First-principles data

Calculations on a wurtzite-phase Al<sub>0.67</sub>Sc<sub>0.33</sub>N (0001) layer between two grounded Ru (0001) contacts (8 cation planes thick, ordered alloy with zigzag chains of the rarer cation, hcp Ru strained to fit the film, abrupt single-domain model, polarized from bottom to top, with one N moved from the film's outermost layer into the electrode at the top interface, one per 83 Å², neutral cell, planes counted from the interface that the polarization points away from) with r2SCAN+rVV10 (remark: not checked against measurements) yield a mean Bader charge per cation in cation plane 7 of 2.22 e and a mean Bader charge per cation in cation plane 8 of 2.06 e. Calculations on SiBr<sub>2</sub>I<sub>2</sub>* → SiBr<sub>2</sub>I* + I* on Si-terminated TiSi(210) (b < c < a) with r2SCAN+rVV10//rev-vdW-DF2 (remark: the same calculation in rev-vdW-DF2 missed its lab check; it probably has a faster way to split; no saddle, as the path falls straight to the products; further bonds break past the saddle) yield an energy of the highest point on the proposed path relative to the gas-phase reactant of -1.94 eV. With r2SCAN+rVV10, we obtain for the band of the C-H stretch of CH bonded to two C and Ru (the higher in wavenumber of 2 such; 6 modes per cell) at the reacting site after the step Ru(EtCp)2 → C14H17Ru* + H* (Ru(EtCp)2 dissociates at a C-H bond of an ethyl's CH3) on bare Ir(111) (1.0 nm² cell) (remark: such values missed their lab check in r2SCAN+rVV10; the product may have lower forms) an ω<sub>harm</sub> (intensity-weighted mean) of 3224 cm^-1, a ν<sub>anh</sub> (Morse estimate) of 3098 cm^-1 and a ν̃_harm with H replaced by ²H of 2395 cm^-1. With r2SCAN+rVV10 on rev-vdW-DF2 geometries, we obtain for an ordered monolayer of the alcohol C8H18O (R-OH → RO* + H*, R = octyl, H* on a surface anion) on clean GaN(10-10) (remark: this kind of calculation missed its lab check) a molecular areal density of lowest energy per molecule (candidates 2.43, 3.04 and 4.06) of 4.06 molecules/nm². Calculations on a regular Si-Si bond with added H and OH near the interface of SiO2 on Si(001) (model 3) (1.6 Å deep in Si, measured from interface 1) with TASK (remark: one site in one model; one charge is only metastable; a lower structure may be missing; its rebonding leaves an atom further out short of a bond; its depth differs with its charge; the same calculation in HSE06 missed its lab check) yield a +1/0 CTL with respect to the VBM of Si of -0.67 eV. With ωB97M-V/SMD//B3LYP-D4, we obtain for wet-chemical oxidation of the Ge-Ge bond in the germanium model cluster GeH<sub>2</sub>(OH)-GeH<sub>3</sub> by aqueous H<sub>2</sub>O<sub>2</sub> containing F⁻ (one-step oxidation mechanism, with 3 additional explicit waters, etchant as a preformed complex at 1 M) (remark: this method missed its lab check; ωB97M-V's barriers for Ge and SiGe are far above those from measured etch rates) a ΔG‡(25 °C, largest rise from reactants or any earlier minimum) of 133.3 kJ mol⁻¹ and a base-10 logarithm of the per-bond Eyring rate in s⁻¹ at 25 °C and a pre-associated etchant concentration of 1 mol L⁻¹ of -10.6. Calculations on the vacancy-Li pair (VO–LiZn) in zinc oxide (charge 0, spin 1/2, about Cs symmetry, nucleus: Li with 3 O at 1.88 Å, part of the defect, 3.56 Å from the atom with the most spin) with HSE06 (remark: this charge is never the stable one) yield a ⁷Li principal hyperfine coupling constant of smallest magnitude of 0.75 MHz, a ⁷Li principal hyperfine coupling constant of intermediate magnitude of 0.76 MHz and a largest-magnitude principal value of the ⁷Li hyperfine tensor of 3.78 MHz. With r2SCAN, we obtain for a V_Si-3H complex near the Si<sub>4</sub>O<sub>5</sub>N<sub>2</sub>/Si(001) interface (3.4 Å deep in Si, measured from interface 1) (remark: one site in one model; a nearby site is lower; a lower state of another sort isn't counted; a broken-symmetry spin state; not checked against measurements) a binding energy of 3 H relative to free atoms (positive = bound), in charge state 0 before and after of 9.58 eV, a binding energy vs. 3 free H atoms (bound if > 0), Fermi energy at the valence-band maximum of Si of 9.58 eV and an E<sub>b</sub> relative to 3 isolated H atoms (E<sub>b</sub> > 0 if bound), E<sub>F</sub> at midgap of Si of 9.58 eV. With HSE06, we obtain for a Pd interstitial (Pd<sub>i</sub>) in FeSi-type ruthenium monosilicide in P2<sub>1</sub>3 (remark: a lower state may be missing; a further charge may be stable; this method missed its lab check) a q<sub>max</sub> (stable charge states) of 0.00 e. With ωB97M-V//ωB97X-D3(BJ), we obtain for an intermediate of the gas-phase protolysis W(NH2)3Cl3 + NH3 → W(NH2)4Cl2 + HCl (singlet, whose only reacting bonds are the old H-N and the new W-N) (remark: not checked against measurements) a H − H(separated reactants) at 298 K of -30.5 kJ mol⁻¹. Calculations on a Mg atom (in C5H5Mg; bonded to 5 C, and to 3 Pd of the surface) of reacted MgCp2 (split into C5H5Mg (on Pd) and C5H5 (on Pd)) on pristine Pd(111) (areal coverage of 0.95 per square nanometer) with r2SCAN+rVV10 (remark: other products may be lower) yield a minimum Mg–C bond length of 2.33 Å, a largest bond length d(Mg–C) of 2.34 Å, a shortest Mg–Pd bond length to the surface of 2.61 Å, a longest Mg–Pd(surf) bond length of 2.71 Å and a height relative to the topmost heavy atom of the surface before adsorption of 2.1 Å. With binary-encounter-Bethe (BEB) theory on G0W0 levels//ωB97X-D3(BJ), we obtain for gaseous InOCl (name: chlorooxoindium) (remark: not checked against measurements) a total electron impact ionisation cross-section at 70 eV of 9.34 Å², a total electron impact ionisation cross-section at 100 eV of 9.25 Å², a total electron impact ionisation cross-section at 200 eV of 7.67 Å², a total electron impact ionisation cross-section at 500 eV of 4.73 Å² and a total electron impact ionisation cross-section at 1000 eV of 2.94 Å². Calculations on Te on O's site in alpha-Al2O3 in R-3c (net spin 0 μB at charge +4 and 1 μB at charge +3) with HSE06 (remark: it has rearranged away from the named sites; one charge is never the lowest (negative U); an unsure charge correction; such barriers missed their lab check, and real ones can be far lower) yield a Marcus activation energy for electron capture by the defect in charge state +4 of 1.58 eV, a classical hole-capture energy barrier from the crossing of the configuration-coordinate curves, initial charge +3 of 0.66 eV and an E<sub>b</sub> (Marcus), hole capture, q = +3 of 0.53 eV. Calculations on bond scission in AlH(CH<sub>3</sub>)<sub>2</sub>* to give AlH(CH<sub>3</sub>)* and CH<sub>3</sub>* on Al-terminated Al<sub>3</sub>Ti(110) with a pre-existing Cl adlayer of 10.0 atoms per nm² (in-plane cell area 1.4 nm²) with harmonic transition-state theory on optB88-vdW//rev-vdW-DF2 (remark: the same calculation in rev-vdW-DF2 missed its lab check on clean surfaces' barriers; the surface itself rearranges; the layer rearranges into a lower form than its reference; an adsorbed state may be short-lived; the layer has a lower arrangement that the search missed; may include a further rebuilding of the surface; only an estimate, as no saddle converged) yield a log10 of the reverse rate coefficient in s⁻¹ per surface site at 300 °C, for unit coverages of the reacting species of 10.4. Calculations on an H atom (of a hydroxyl; nearest O at 0.967 and 2.52 Å; its O has Ga at 1.87 Å (which has 4 O), Zn at 2.04 Å (4 O)) at an O vacancy holding two H (charge +2; as one H on metal and a hydroxyl; the missing O was bonded to 2 Ga and 1 Zn; nearest metals Zn at 1.7 Å, Ga at 1.8 Å, Ga at 3.0 Å, Ga at 3.1 Å and Ga at 3.6 Å) in amorphous ternary oxide containing gallium and zinc in a mole ratio of 1 to 1 with HSE06 on r2SCAN geometries (remark: such values missed their lab check, which had only other elements; a learned potential made the glass; includes a lasting rearrangement of the glass) yield a C_Q(²H) of 0.302 MHz and an asymmetry parameter of the nuclear quadrupole interaction of 0.06. Calculations on an In substitutional on Hf (InHf) in HZO in Cmmm with r2SCAN yield an indium Bader net charge at a total defect charge of +1 of 1.98 e. Calculations on Au on Si's site next to S on Si's site in diamond cubic Si in Fd-3m (net spin 1 μB at charge 0 and 0 μB at charge -1) with DD-r2SCAN yield a ΔQ (0/-1) of 2.16 amu^½ Å and a largest atomic displacement between the 0 and -1 charge states of 0.11 Å. Calculations on the Hf-Be pair (HfGa–BeGa) in β-gallium oxide (charge +1, spin 1/2, on the Ga site with 4 O at a mean 1.84 Å and the Ga site with 6 O at a mean 2.00 Å, about C1 symmetry, nucleus: Be with 4 O at 1.60 to 1.87 Å, part of the defect, 1.87 Å from the atom with the most spin) with DD-PBE0 on HSE06 geometries yield an isotropic hyperfine coupling constant for ⁹Be of 2.71 MHz, a ⁹Be anisotropic hyperfine parameter b (A∥ = a + 2b) of -1.21 MHz, a C<sub>Q</sub>(⁹Be) of 1.00 MHz and a N↑ − N↓ in the atom's Voronoi cell of -0.006 electrons. With r2SCAN with HSE06 band edges, we obtain for an Ag substitutional on Ga (AgGa) in cubic AlGa<sub>3</sub>P<sub>4</sub> in P-43m (atomically ordered alloy) a lowest charge state that is stable of -2 e. Calculations on a P substitutional on Ge (PGe) in hexagonal germanium dioxide (charge +1, C2 symmetry, local vibrational mode: the 4th highest of 9, mostly of atoms other than the defect's P) with r2SCAN yield a highest single-atom kinetic energy fraction of the mode among 4 O neighbors at 1.54 Å from the defect P atom of 0.31, a kinetic energy distribution (KED) fraction for the 2nd most contributing of 4 O atoms located 1.54 Å from the defect P of 0.26, a fraction of the mode's kinetic energy on an O atom 1.54 Å from the defect's P (3rd largest fraction among 4 such atoms) of 0.20 and a mode kinetic energy fraction on the 4th largest contributor of the 4 O neighbours 1.54 Å from the defect's P of 0.20. Calculations on a substitutional Ag dopant (AgC) in diamond (carbon) (charge +2, spin 1/2, about C3v symmetry, nucleus: C with 4 C at 1.52 to 1.54 Å, 3.64 Å from the atom with the most spin, mean of 3 alike) with r2SCAN on HSE06 geometries yield a N↑ − N↓ in the atom's Voronoi cell of 0.012 electrons. Calculations on an ordered monolayer of the phosphonic acid C18H39O3P (R-PO(OH)2 → RPO3H* + ½ H2, R = octadecyl) on pristine Ni(111) (4.81 molecules per square nanometre, with 1 in the computational cell) with r2SCAN+rVV10 on rev-vdW-DF2 geometries (remark: this kind of calculation missed its lab check; such changes were mostly too negative) yield a ΔΦ of -1.29 eV. With r2SCAN+rVV10, we obtain for isolated W_ad on Ag(111) (biaxial tension, ε = 1.5%) (remark: this method missed its lab check on metal adatoms) an atomic adsorption energy with respect to the isolated atom (negative means binding) of -2.382 eV. Calculations on a Pd substitutional on Ga (PdGa) in gallium arsenide (charge -1, spin 1, about C3v symmetry, nucleus: Ga with 4 As at 2.41 to 2.47 Å, 3.95 Å from the atom with the most spin, mean of 3 alike) with PBEsol on HSE06 geometries (remark: the ground state is unsure; sensitive to the k-mesh; the isotropic part lacks core polarization) yield an isotropic hyperfine parameter a(⁶⁹Ga) of 28.7 MHz and an axial hyperfine coupling constant b of ⁶⁹Ga (with A∥ = a + 2b) of 1.97 MHz.